LDA predicts that rock-salt LiCl in Fm-3m (under biaxial strain of +1% in the (110) plane) has a frequency of the lowest Γ-point optical mode (negative values denote imaginary frequencies) of 205.1 cm-1.
rev-vdW-DF2 gives hexagonal ScGaO3 in P6_3/mmc a calculated smallest valence-to-conduction band gap at the same k-point of 3.059 eV.